Calculated properties

According to r²SCAN, tetragonal Ta2Pd intermetallic (space group I4/mmm, #139) (remark: without LO-TO splitting) has a highest-frequency Γ mode without LO–TO splitting of 173 cm^-1.

At the r²SCAN level, Sc3In3GaN7 (space group R3m) (-1% biaxial strain in the (0001) plane) (remark: without LO-TO splitting) shows a highest-frequency Γ mode without LO–TO splitting of 670 cm^-1.